{"formula": "pyrite-type silicon diarsenide", "sg": "Pa-3", "xc": "PET-OMAD-S (machine-learned potential)", "remark": "without LO-TO splitting", "highest zone-center phonon [cm⁻¹]": 336}
{"formula": "YPd2AlGa2", "sg": "P-3m1", "xc": "PET-OMat-S (machine-learned potential)", "remark": "without LO-TO splitting", "highest zone-center phonon [cm⁻¹]": 261}